* polar o-phase (Pca21) HfO2 (011) film with 8 layers of metal ions and vacuum on both sides, 1 by 2 cell, polar axis c, positive face takes up 1 OH⁻ and negative face an equal number of H⁺ per 74 Å² cell: one-shot HSE06 on r²SCAN+rVV10 orbitals and geometries (remark: not checked against measurements; includes the effect of the field from its faces' net charge) slab energy in excess of the bulk crystal and free H2O at 0 K, divided by the total area of both surfaces 1.405 J/m^2, excess energy over the bulk monoclinic (P21/c) polymorph and free H2O molecules at 0 K 478.8 meV per cation
* gaseous C2F5Br, name: bromopentafluoroethane: PBE0-D3(BJ)//ωB97X-D3(BJ) (remark: not checked against measurements) adiabatic electron affinity 1.09 eV, E(neutral) − E(anion) at the anion's equilibrium geometry 3.12 eV
* R3m-phase InGaZnO4 doped on the Ga site at Si/(Si + Ga) = 25 at.% (3.1×10²¹ Si atoms/cm³), Ga and Zn ordered into separate layers, periodic impurities in the neutral charge state, lattice vectors from r2SCAN before doping, SOC off: DFT-r2SCAN (remark: not checked against measurements) ΔE_VBM (doped minus undoped, host cores aligned) -0.131 eV, spectral weight retained by the valence band edge 95 %, VBM weight on Si 0.1 %, shift of the conduction band minimum on doping, referenced to the host atomic cores -0.128 eV, band-unfolding weight of the CBM state 98 %, Si-projected weight of the conduction-band edge 3.2 %
* gaseous Nb(OMe), name: methoxoniobium: ωB97M-V//ωB97X-D3(BJ) 2S+1 (ground state) 5
* Si2CN4 (space group Aea2), As at the Si position (As(Si)), using elemental reference phases for the atomic chemical potentials: rev-vdW-DF2 with HSE06 band edges (remark: not checked against measurements) midgap formation energy 4.47 eV, equilibrium charge state for a mid-gap Fermi level -1 e
* β-Si3N4(0001) with 6.0 NH2 and 6.0 NH per nm², Cl atom (in ClH3NSi; bonded to Si) of the adsorbed product of the step N-SiHCl2* + NH3 → N-SiHCl(NH2)* + HCl (earlier: SiHCl3 binds at N-H and loses Cl as HCl), coverage 0.67 per nm²: r²SCAN ΔSCF on r²SCAN+rVV10 geometries (remark: its lab check passed, but had no case like this; the product may have lower forms) binding energy Eb of the chlorine 2p3/2 level with respect to the vacuum level of the surface without adsorbates (calibrated to one measured line) 204.03 eV
* amorphous InGaZnO4 with an areal OH density of 6.9 groups/nm², reaction O-H* + Si2Cl6 → O-Si(SiCl3)Cl2* + HCl (first ligand exchange; SiCl3 = trichlorosilyl), in-plane supercell area 1.16 nm²: r²SCAN+rVV10 (remark: this method missed its lab check on barriers; a barrierless path may exist; one patch of a glass that a learned potential made) ETS relative to separated reactants -0.95 eV, ΔE‡_rev (adsorbed products) 0.35 eV
* gaseous GeMe2(CH2tBu), name: dimethyl(neopentyl)germanium: ωB97M-V//ωB97X-D3(BJ) (remark: not checked against measurements) adiabatic electron affinity 1.34 eV